Computed values

| Compound | Case | Functional | Remark | Result |
|---|---|---|---|---|
| amorphous InGaZnO₄ quenched at 3 K/ps | O atom (neighbours Zn at 1.97 Å (which has 4 O), Zn at 2.13 Å (5 O), In at 2.18 Å (6 O), In at 2.21 Å (5 O)), sample 8, generated by quenching, no defect introduced, smeared by 1 eV, energy axis anchored to the peak position measured for ZnO | r2SCAN with a full core hole | such values missed their lab check; a learned potential made the glass | O K-edge absorption onset at a cross section of 0.25 Mb 531.89 eV; centroid energy of the O K-edge absorption spectrum between 528 and 548 eV 538.35 eV; 1st peak energy in O K-XANES (of 3 peaks) 533.3 eV; O K-edge XAS peak position (peak 2 of 3) 539.9 eV; energy of the 3rd of 3 peaks in the O K-edge XAS spectrum 545.2 eV |
| amorphous gallium-zinc oxide (2:1 Ga:Zn) | O atom (neighbours Ga at 1.81 Å (which has 4 O), Ga at 1.83 Å (4 O), Zn at 2.04 Å (5 O)), sample 7, generated by quenching, no defect introduced, smeared by 1 eV, energy axis anchored to the peak position measured for ZnO | r2SCAN with a full core hole | such values missed their lab check; a learned potential made the glass | O K-edge absorption onset at a cross section of 0.25 Mb 532.43 eV; centroid energy of the O K-edge absorption spectrum between 528 and 548 eV 538.56 eV; 1st peak energy in O K-XANES (of 3 peaks) 534.6 eV; O K-edge XAS peak position (peak 2 of 3) 536.4 eV; energy of the 3rd of 3 peaks in the O K-edge XAS spectrum 544.6 eV |
| amorphous gallium-zinc oxide (5:1 Ga:Zn) | O atom (neighbours Ga at 1.80 Å (which has 4 O), Ga at 1.82 Å (4 O), Zn at 1.97 Å (5 O)), sample 7, generated by quenching, no defect introduced, smeared by 1 eV, energy axis anchored to the peak position measured for ZnO | LAK with a full core hole on r2SCAN geometries | such values missed their lab check; a learned potential made the glass | O K-edge absorption onset at a cross section of 0.25 Mb 532.50 eV; centroid energy of the O K-edge absorption spectrum between 528 and 548 eV 539.03 eV; 1st peak energy in O K-XANES (of 3 peaks) 535.9 eV; O K-edge XAS peak position (peak 2 of 3) 537.9 eV; energy of the 3rd of 3 peaks in the O K-edge XAS spectrum 542.9 eV |
| amorphous gallium-zinc oxide (1:2 Ga:Zn) | O atom (neighbours Zn at 1.88 Å (which has 4 O), Zn at 1.89 Å (3 O), Zn at 1.91 Å (4 O); 3.21 Å from the defect) at an O vacancy (charge 0; the missing O was bonded to 1 Ga and 3 Zn; nearest metals Zn at 1.6 Å, Zn at 1.7 Å, Ga at 1.8 Å, Zn at 2.3 Å and Zn at 3.5 Å), broadened by 1 eV, energy scale aligned to the experimental peak of ZnO | r2SCAN with half a core hole | such values missed their lab check; a learned potential made the glass | O K-edge absorption onset at a cross section of 0.25 Mb 531.60 eV; centroid energy of the O K-edge absorption spectrum between 528 and 548 eV 538.95 eV; 1st peak energy in O K-XANES (of 4 peaks) 533.4 eV; O K-edge XAS peak position (peak 2 of 4) 534.9 eV; energy of the 3rd of 4 peaks in the O K-edge XAS spectrum 536.2 eV; position of the 4th of 4 absorption peaks at the O K edge 542.3 eV |
| amorphous mixed oxide of indium, gallium and zinc in the atomic proportions 10:1:1 | O atom (neighbours Ga at 1.83 Å (which has 4 O), In at 2.10 Å (5 O), In at 2.19 Å (6 O)), sample 7, generated by quenching, no defect introduced, smeared by 1 eV, energy axis anchored to the peak position measured for ZnO | r2SCAN with half a core hole | such values missed their lab check; a learned potential made the glass | O K-edge absorption onset at a cross section of 0.25 Mb 531.77 eV; centroid energy of the O K-edge absorption spectrum between 528 and 548 eV 538.28 eV; 1st peak energy in O K-XANES (of 2 peaks) 534.9 eV; O K-edge XAS peak position (peak 2 of 2) 537.2 eV |
| amorphous Ga-Zn oxide (Ga:Zn = 1:1) | hydroxyl's O at interstitial H (charge +1) | r2SCAN with a full core hole | such values missed their lab check; a learned potential made the glass; some sites include a lasting rearrangement of the glass | average O K-edge XAS onset for the 9 atoms with 1 Ga and 2 Zn nearest neighbors (σ_abs = 0.25 Mb, 1 eV broadening, calibrated against the measured peak of ZnO) 533.91 eV; photon energy at which the O K-edge absorption cross-section rises to 0.25 Mb (mean of the 5 sites where the absorber is bonded to 3 Zn, 1 eV broadening, calibrated on the experimental ZnO peak) 533.76 eV; O K-edge XAS centroid (528–548 eV, 1 eV broadening, calibrated to the measured ZnO peak, averaged over 32 sites) 539.51 eV; O K-edge absorption centroid (528–548 eV, 1 eV broadening, calibrated to the measured ZnO peak, minimum over 32 sites) 539.08 eV; normalized first moment of the O K-edge XAS over 528–548 eV (1 eV broadening, energy axis aligned to the experimental ZnO peak, highest of 32 sites) 540.07 eV; 1σ(E_centroid) for O K-edge XAS over 32 sites 0.26 eV |
| amorphous mixed oxide of indium, gallium and zinc in the atomic proportions 2:2:1 | O atom (neighbours Ga at 1.84 Å (which has 4 O), In at 2.11 Å (5 O), In at 2.22 Å (5 O)), sample 6, generated by quenching, no defect introduced, smeared by 1 eV, energy axis anchored to the peak position measured for ZnO | r2SCAN with a full core hole | such values missed their lab check; a learned potential made the glass | O K-edge absorption onset at a cross section of 0.25 Mb 531.70 eV; centroid energy of the O K-edge absorption spectrum between 528 and 548 eV 538.22 eV; 1st peak energy in O K-XANES (of 3 peaks) 534.0 eV; O K-edge XAS peak position (peak 2 of 3) 537.7 eV; energy of the 3rd of 3 peaks in the O K-edge XAS spectrum 544.3 eV |
| amorphous indium-zinc oxide (1:5 In:Zn) | O atom (neighbours Zn at 1.90 Å (which has 4 O), Zn at 1.92 Å (4 O), Zn at 1.96 Å (4 O), In at 2.22 Å (5 O)), sample 1, generated by quenching, no defect introduced, smeared by 1 eV, energy axis anchored to the peak position measured for ZnO | r2SCAN with half a core hole | such values missed their lab check; a learned potential made the glass | O K-edge absorption onset at a cross section of 0.25 Mb 532.21 eV; centroid energy of the O K-edge absorption spectrum between 528 and 548 eV 538.82 eV; 1st peak energy in O K-XANES (of 3 peaks) 534.5 eV; O K-edge XAS peak position (peak 2 of 3) 537.8 eV; energy of the 3rd of 3 peaks in the O K-edge XAS spectrum 545.6 eV |